1. amorphous Ga-Zn oxide (Ga:Zn = 2:1), O atom (neighbours Zn at 1.83 Å (which has 3 O), Zn at 1.87 Å (4 O), Zn at 1.89 Å (4 O)), defect-free, quenched sample 6: LAK ΔSCF on r2SCAN geometries (remark: not checked against measurements; a learned potential made the glass) O 1s XPS binding energy shift vs. the mean over O atoms in the defect-free film -1.07 eV
2. otherwise H-terminated Si(110), band of the symmetric Ge-H stretch of GeH3 bonded to Si (mixed with the symmetric Ge-H stretch of GeH3 bonded to Ge; one mode per cell) at the reacting site after the step Ge2H6(g) → GeH3* + GeH3* (at two bonded surface atoms (bare Si and bare Ge)), 1.3 nm² per periodic cell: rev-vdW-DF2 (remark: the product may have lower forms) harmonic vibrational frequency 2029 cm⁻¹
3. vapor-phase ligand metathesis of SiBr4 with GeH4 giving SiHBr3 and GeH3Br: PW6B95-D3(BJ)//ωB97X-D3(BJ) (remark: not checked against measurements) H(TS) − H(separated reactants) at 298 K on the singlet (S = 0) surface 177.0 kJ mol⁻¹
4. HCOOH adsorbed on Ru(10-15) precovered with 1.8 PhEt per nm², 1.69 nm² cell, PhEt: ethylbenzene: RPBE//rev-vdW-DF2 (remark: the same calculation in rev-vdW-DF2 missed its lab check on clean surfaces; an adsorbed state may be short-lived; the clean surface's cell may differ in width) coverage-induced change in adsorption energy from the clean surface (positive if weaker) 0.20 eV
5. gas-phase ligand substitution of the iridium acetylacetonate complex Ir(acac)(CO)2 with SiH2Cl2 yielding IrCl(CO)2 and SiH2ClOC(CH3)(CHC(CH3)(O)), acac: acetylacetonate: ωB97X-D3(BJ) ΔS of reaction at 1 bar and 298 K 31.8 J/(mol K)
6. Pt(111), with a quarter layer of O in fcc hollows (2×2), surface O atom (bonded to H and Pt; 0.9 Å above the adsorbate-free surface's top heavy atom) beside the adsorbed product of the step Pt(MeCp)Me3 → C9H15Pt* + H* (Pt(MeCp)Me3 dissociates at a C-H bond of the ring's methyl), coverage 0.94 per nm²: RPBE ΔSCF on r2SCAN+rVV10 geometries (remark: its lab check passed, but had no case like this; the program warned about the relaxation's electronic state; the product may have lower forms) O 1s core-level binding energy relative to E_F (calibrated against one experimental peak) 529.62 eV
7. gaseous Cu4(C3H9O3P)4(O2CCF3)4 in the saturated vapor over solid Cu4(C3H9O3P)4(O2CCF3)4 (C3H9O3P has SMILES COP(OC)OC), crystalline molecular solid, P-1, 2 formula units per primitive unit cell, crystallographic disorder removed in the model: PBE0-D4//rev-vdW-DF2 (remark: the same calculation in rev-vdW-DF2 missed its lab check on differences between like compounds; melting and decomposition are ignored; this method overstates metal-organics' vapor pressures, on average over tenfold) gas-phase mole fraction at the 1 Torr saturation temperature 0.0070
8. H-Ge(110) surface with each top Ge atom singly terminated, etch step (*Ge)(*GeH)2Ge• + Cl2(g) → (*Ge)(*GeH)2GeCl + Cl(g) (the dangling bond taking Cl from Cl2), A_cell = 1.36 nm²: HSE06-D3(BJ)//r2SCAN+rVV10 (remark: not checked against measurements; other bonds change too) desorption energy of the gas-phase product 1.48 eV
9. rutile titanium(IV) oxide, Rh replacing Ti: HSE06 (remark: this charge state isn't settled) minimum Rh–O interatomic distance in charge state -3 1.99 Å, magnitude of the Rh displacement from its lattice site for defect charge -3 0.00 Å
10. zircon-type hafnium(IV) silicate, pair made of F replacing O and N replacing O, charge +1, spin 1/2, about Cs symmetry, nucleus: O with 1 Si at 1.63 Å and 2 Hf at 2.11 to 2.29 Å, 2.76 Å from the atom with the most spin, mean of 2 alike: HSE06 (remark: the sign means little, as η is near 1) ¹⁷O quadrupole coupling constant -2.78 MHz, quadrupolar asymmetry parameter η_Q 0.91
11. the aqueous equilibrium [MoO2(C2O4)(H2O)2] + C2H2O4 ⇌ [MoO2(C2HO4)2(H2O)] + H2O, ligand, in any protonation state: oxalate: LC-ωPBE-D3(BJ)/SMD//B3LYP-D4 with no outer waters (remark: not checked against measurements, and ωB97M-V/SMD's mean absolute error on binding constants is 9.3 log units) log K at 25 °C -1.6
12. an extra In atom in amorphous SiOₓ with x = 1.75, charge +1, mean over cells: r2SCAN+rVV10 on r2SCAN geometries (remark: not checked against measurements; the glass is a bond-switching model) E_m for migration 10 Å away from the lowest-energy site 1.10 eV
13. solid Tl(diglyme)(hfac), molecular solid crystallizing in Pnma with 4 formula units in the primitive cell: rev-vdW-DF2 (remark: this method missed its lab check on differences between like compounds; this functional's sublimation energies depend on the pseudopotentials) electronic sublimation energy (no vibrational corrections) 124.6 kJ mol⁻¹, enthalpy of sublimation at 298 K 120.0 kJ mol⁻¹, E(unrelaxed isolated molecule) − E(crystal per molecule) 147.3 kJ mol⁻¹, ΔE_relax (isolated molecule, crystal geometry → optimized geometry) -22.7 kJ mol⁻¹
14. SiF3-Si(SiH3)(GeH3)2 as a SiGe cluster model, Si-Si bond oxidized by HO2⁻(aq), with 3 extra water molecules treated explicitly, 1 mol L⁻¹ etchant, oxidation via a multistep mechanism: LC-ωPBE-D3(BJ)/SMD//B3LYP-D4 (remark: this method missed its lab check) ΔG‡(25 °C, largest rise from reactants or any earlier minimum) 58.5 kJ mol⁻¹, log10 of the per-bond transition state theory rate in s⁻¹ at 25 °C in 1 M etchant 2.5
15. cubic nickel (Ni) [Fm-3m, no. 225], P_i diffusion, ferromagnetic phase: r2SCAN on rescaled RPBE geometries (remark: not checked against measurements; this functional tends to overestimate metals' moments) migration barrier for 3D diffusion without ZPE correction 1.11 eV, E_m for 3D diffusion (incl. RPBE ZPE) 1.09 eV
16. Ta at the Σ3(111)[1-10] coherent twin boundary in fcc Ir, areal solute density 1.3 atoms/nm²: RPBE (remark: the same calculation in r2SCAN missed its lab check) solute segregation energy from its most stable site in bulk Ir to the most favourable segregation site (negative for exothermic segregation) -0.10 eV
17. cyclo[CCHCHCHCH] adsorbed on Al/Ir-terminated IrAl(110) precovered with 4.9 AlCl per nm², slab cell with a surface area of 1.02 nm²: rev-vdW-DF2 (remark: this method missed its lab check on clean surfaces; the layer rearranges into a higher form than its reference, and a lower one may exist) formation energy relative to CH4(g) and H2(g) 6.21 eV, coverage-induced change in adsorption energy from the clean surface (positive if weaker) 0.49 eV
18. rutile-structured TiO2 with Ti-site co-substitution of 3 Ta and 1 Li per 16-f.u. supercell, energetically most favorable arrangement found, stress-free monoclinic cell (Cm), referred to ideal rutile axes with a ≤ b: r2SCAN+rVV10 (remark: not checked against measurements; the rutile cell can't hold a distortion that may lower it; functionals disagree on how polar it is; the cell is polar, so this may be a frozen ferroelectric's response; undoped rutile TiO2 comes out much too soft; includes local shifts around the defects) P_ionic from formal oxidation states 3.6 μC/cm²
19. NiSi2 [Fm-3m], Ti on Ni's site: r2SCAN Ti Bader charge 1.14 e, local magnetic moment on Ti 0 μ_B, d_min(Ti-Si) 2.47 Å
20. Os [P63/mmc], dissolved Ni: optB86b-vdW on r2SCAN geometries (remark: the same calculation in r2SCAN missed its lab check on differences between solutes) Q_vac (equilibrium, from the most stable site) 5.80 eV
21. wet H3PO4 etching of the Si–O bond in Si(CH3)2–O of the cyclic organosilicate low-k model Si(CH3)2O(SiH2O)2, aqueous, plus 3 explicit H2O, etchant conc. 1 M, proceeding associatively on a path other than the lowest found: ωB97M-V/C-PCM//B3LYP-D4 (remark: this method missed its lab check) ΔG‡(25 °C, largest rise from reactants or any earlier minimum) 115.1 kJ mol⁻¹
22. Si₂Ge≡Ge• centre near the SiO2/relaxed Si0.5Ge0.5(001) interface, 0.9 Å into the Si0.5Ge0.5 from interface 1, total charge 0, reaction: Ge-H + H2O → Ge-OH + H2: HSE06 (remark: one path at one site in one model; not checked against measurements) E_rel of the initial state (ref. charge-neutral passivated site alone and free H2O) -0.12 eV, TS energy vs. isolated neutral passivated site + H2O(g) 2.08 eV, final-state energy relative to the isolated neutral passivated site and gas-phase H2O 1.19 eV
23. vitreous ZnSnO3, reaction Sn-O + H2 → Sn-H + H-O of one molecule with one Sn-O bond, single site chosen for a low-energy product: bond length 1.96 Å, Sn under attack bound to 5 O, departing O bound to 1 Sn and 2 Zn with angles of 110° and 112° to that bond: PBE0-D3(BJ) on r2SCAN+rVV10 geometries (remark: barely checked against measurements; a learned potential made the glass; other bonds change too; probably about 0.2 eV too low, to judge by coupled cluster on molecules; the search is unsure in glasses with a metal; reducing the cations instead may be far more favourable; the attacked bond doesn't fully break) energy of the activated complex relative to the free gas and the bare glass 1.50 eV, barrier to reaction from the molecule's energetically most favourable state beside the bond 0.94 eV
24. gas-phase dissociative electron attachment e⁻ + CoCp(CO)(CNMe) → CoCp(CO)⁻ + CNMe, CNMe: methyl isocyanide: r2SCAN-D4//ωB97X-D3(BJ) (remark: not checked against measurements; the double hybrid and the other functionals disagree) reaction threshold energy from thermochemistry at 0 K 0.82 eV
25. oxygen vacancy near the interface between Al2O3 and In-terminated InAs(001), 4.5 Å into the amorphous Al2O3 from interface 2, the lower cation-terminated (001) face of InAs against Al2O3, at a site bonded to 3 Al: r2SCAN (remark: one site in one model; shallow levels aren't counted; includes a wider rearrangement of the stack; a nearby site is lower; a lower state of another sort isn't counted; a lower structure may be missing) charge state with the lowest formation energy at every Fermi level in the InAs gap 2 e
26. amorphous Ga-Zn oxide (Ga:Zn = 1:1), Zn atom (bonded to 4 O at 1.93 to 2.05 Å), defect-free, quenched sample 6: LAK on r2SCAN geometries (remark: such values missed their lab check; a learned potential made the glass) ⁶⁷Zn NMR quadrupolar coupling parameter C_Q 19.2 MHz
27. orthorhombic GeLuPd [Imm2, no. 44], r²SCAN geometry, a < c < b setting: r2SCAN ρ₀λ product along a (constant mean free path approximation) 14.7 ×10⁻¹⁶ Ω m², ρλ along the b axis at constant λ 46.0 ×10⁻¹⁶ Ω m², resistivity–mean free path product for transport along c, constant-λ approximation 39.3 ×10⁻¹⁶ Ω m², ρ×λ figure of merit (constant mean free path, from the isotropic average of the conductivity tensor) 26.1 ×10⁻¹⁶ Ω m²
28. Si-Si back-bond oxidation of edge SiF2-Si on an H-saturated Si10 cluster mimicking a (100) silicon face, by H2O2 and F⁻ in water, stepwise oxidation, alternative to the lowest path found, 3 added explicit waters, 1 M preassembled etchant: PBE0-D3(BJ)/SMD//B3LYP-D4 (remark: this method missed its lab check; the vibrations don't confirm a saddle) ΔG‡(25 °C, largest rise from reactants or any earlier minimum) 49.0 kJ mol⁻¹
29. As-vacancy defect near the interface of pseudomorphically strained Al0.25Ga0.75As on GaAs(001), 9.2 Å inside the GaAs layer from interface no. 1, 4-fold Ga coordination: HSE06 (remark: one site in one model; the defect moves or rebonds away from this site; this method missed its lab check) isotropic 69Ga hyperfine splitting constant of the atom bearing the most spin density, in the -2 charge state -151.8 MHz
30. solution-phase reaction H2O + Al(OH)2(AsH2)(H2O) → AsH3 + Al(OH)3(H2O) (solvent: water), purely implicit solvation in pure water, undissociated molecules at 1 M: ωB97M-V/C-PCM//B3LYP-D4 (remark: checked against only a few measurements) reaction free energy at 25 °C -84.5 kJ mol⁻¹
31. amorphous ternary oxide containing indium and gallium in a mole ratio of 1 to 2, O atom (neighbours Ga at 1.92 Å (which has 4 O), In at 2.05 Å (5 O), In at 2.14 Å (6 O)), quenched, defect-free, sample ID 2, 1 eV broadening applied, energy calibrant: measured ZnO peak: r2SCAN with half a core hole (remark: not checked against measurements; a learned potential made the glass) O K-edge XAS peak cross-section (1st of 4 peaks) 0.87 Mb, X-ray absorption cross-section σ at the 2nd of 4 O K-edge peaks 0.75 Mb, O K-edge NEXAFS cross section at the 3rd of 4 maxima 1.16 Mb, σ_abs at the 4th of 4 O K-edge maxima 0.52 Mb
32. amorphous In-Ga-Zn oxide (In:Ga:Zn = 1:3:2), O atom (bonded to 1 In, 1 Ga and 1 Zn; 3.81 Å from the defect) at an O vacancy (charge 0; the missing O was bonded to 2 Ga and 1 Zn; nearest metals Ga at 1.5 Å, Ga at 1.5 Å, Zn at 2.0 Å, Ga at 2.9 Å and Zn at 3.5 Å): LAK on r2SCAN geometries (remark: such values missed their lab check; a learned potential made the glass) nuclear quadrupole coupling constant C_Q of ¹⁷O 4.66 MHz